Simulation summary

compound & symmetry & case & functional & remark & result \\
\hline
CrB-type calcium monosilicide & - & - & r²SCAN & not checked against measurements & product ρλ of resistivity and mean free path (constant mean free path, along a) 31.5 ×10⁻¹⁶ Ω m²; product ρλ of resistivity and mean free path (constant mean free path, along b) 53.3 ×10⁻¹⁶ Ω m²; product ρλ of resistivity and mean free path (constant mean free path, along c) 21.6 ×10⁻¹⁶ Ω m²; product ρλ of resistivity and mean free path (constant mean free path, averaged over directions) 31.0 ×10⁻¹⁶ Ω m² \\
dihafnium silicide & #140 & - & GGA-PBEsol & not checked against measurements & product ρλ of resistivity and mean free path (constant mean free path, along a) 28.8 ×10⁻¹⁶ Ω m²; product ρλ of resistivity and mean free path (constant mean free path, along c) 11.0 ×10⁻¹⁶ Ω m²; product ρλ of resistivity and mean free path (constant mean free path, averaged over directions) 18.7 ×10⁻¹⁶ Ω m² \\
YAuGe & #186 & structure optimized with r2SCAN & HSE & its Fermi surface is small, so slight doping could change this greatly & product ρλ of resistivity and mean free path (constant mean free path, along a) 126 ×10⁻¹⁶ Ω m²; product ρλ of resistivity and mean free path (constant mean free path, along c) 316 ×10⁻¹⁶ Ω m²; product ρλ of resistivity and mean free path (constant mean free path, from the conductivity's mean over directions) 157 ×10⁻¹⁶ Ω m² \\
hafnium dodecaboride & #225 & structure optimized with r2SCAN & r²SCAN+SOC & - & product ρλ of resistivity and mean free path (constant mean free path) 13.0 ×10⁻¹⁶ Ω m² \\
face-centered cubic iridium & - & structure optimized with r2SCAN & r²SCAN+SOC & - & product ρλ of resistivity and mean free path (constant mean free path) 3.94 ×10⁻¹⁶ Ω m² \\
β-Sr$_{2}$GeN$_{2}$ & - & r²SCAN geometry, a < b < c setting & HSE & its Fermi surface is small, so slight doping could change this greatly; this method found a gap on its coarse mesh, which may be false & product ρλ of resistivity and mean free path (constant mean free path, along a) 329 ×10⁻¹⁶ Ω m²; product ρλ of resistivity and mean free path (constant mean free path, along b) 3070 ×10⁻¹⁶ Ω m²; product ρλ of resistivity and mean free path (constant mean free path, along c) 911 ×10⁻¹⁶ Ω m²; product ρλ of resistivity and mean free path (constant mean free path, from the conductivity's mean over directions) 673 ×10⁻¹⁶ Ω m² \\
HfReSi & #189 & structure optimized with r2SCAN & r²SCAN & - & product ρλ of resistivity and mean free path (constant mean free path, along a) 60.8 ×10⁻¹⁶ Ω m²; product ρλ of resistivity and mean free path (constant mean free path, along c) 20.1 ×10⁻¹⁶ Ω m²; product ρλ of resistivity and mean free path (constant mean free path, from the conductivity's mean over directions) 36.3 ×10⁻¹⁶ Ω m² \\
La$_{2}$Ni$_{2}$In & #55 & relaxed using the r2SCAN functional, c the shortest axis and b the longest & r²SCAN+SOC & - & product ρλ of resistivity and mean free path (constant mean free path, along a) 34.2 ×10⁻¹⁶ Ω m²; product ρλ of resistivity and mean free path (constant mean free path, along b) 25.5 ×10⁻¹⁶ Ω m²; product ρλ of resistivity and mean free path (constant mean free path, along c) 14.8 ×10⁻¹⁶ Ω m²; product ρλ of resistivity and mean free path (constant mean free path, from the conductivity's mean over directions) 22.1 ×10⁻¹⁶ Ω m² \\